Calculated properties

compound  case  theory  remark  result
amorphous SiO2 film surface with an areal OH density of 4.1/nm²  reaction O-H* + InCp → O-In* + CpH (InCp = (cyclopentadienyl)indium) at a full inhibitor layer of (dimethylamino)trimethylsilane (bound by SiMe3(NMe2) + H* → SiC3H9* + C2H7N; 2.8 per nm²), 1.45 nm² cell  HSE06-D3(BJ)//r2SCAN+rVV10  not checked against measurements; one patch of a glass that a learned potential made; the slab has a lower form  transition-state energy relative to the separated reactants 1.10 eV; energy barrier with respect to the adsorbed state 1.58 eV; TS energy on the inhibited surface relative to that on the uninhibited surface, each at its best site 1.15 eV; reaction energy to the adsorbed products, relative to the separated reactants -0.20 eV; reaction energy including product desorption, relative to the separated reactants 0.13 eV
the gas-phase reaction Al(dmap)I2 → Al(CH3)I2 + CH3N(CH3)CH2CHO  dmap: 1-dimethylamino-2-propoxide  transition-state theory on ωB97M-V//PBE0-D3(BJ) with Lindemann falloff  this method missed its lab check on main-group rates; the saddle lies below the separated products  base-10 logarithm of the reaction rate constant in s⁻¹ at 300 °C in N2 at 100 Pa -12.5
MoOBr2 adsorbed on the Mo(110) surface precovered with 8.0 × 10^14 O atoms/cm²  1.12 nm² cell  optB88-vdW//rev-vdW-DF2  the same calculation in rev-vdW-DF2 missed its lab check on clean surfaces; an adsorbed state may be short-lived  ΔE_ads relative to the clean surface (positive = weaker adsorption) 1.36 eV
Ir(acac)(CO) adsorbed on Si-terminated IrSi(011) (axes b < a < c)  acac: acetylacetonate  RPBE//rev-vdW-DF2  the same calculation in rev-vdW-DF2 missed its lab check  formation energy ΔEf with respect to solid iridium and gaseous CH4, H2O and H2 7.32 eV
bare C54-TiSi2(001)  etch step CH3Cl(g) → CH3 (on 1 Ti) + Cl (on 1 Ti) (CH3Cl breaking its C-Cl bond), 1.57 nm² cell  r2SCAN+rVV10  not checked against measurements; the surface is metastable, as it has a lower form  adsorption energy of the unreacted molecule (negative = exothermic) -0.80 eV; energy of reaction, separated reactants to product -2.61 eV
GaN with dual cation substitution by Ca (16.7%) and Ta (8.33%) in the layered-hexagonal (h-BN-type) phase, layers held planar  stress-free, one quasi-random Ga36Ca8Ta4N48 cell  DFT (r2SCAN)  not checked against measurements  E − Ewz 331.9 meV per formula unit
pristine Cu(111)  3-hexyne adsorbed, 0.88 nm² cell, gas at 10 Pa  transition-state theory on r2SCAN+rVV10  -  base-10 logarithm of the equilibrium fractional coverage of the intact adsorbate at 250 °C, without reactions 0.0
dissociative electron capture by gaseous CHF2O to give COF2 + H⁻  parent molecule: difluoromethoxy radical  B2GP-PLYP-D3(BJ)//ωB97X-D3(BJ)  not checked against measurements  0 K thermochemical threshold energy -0.40 eV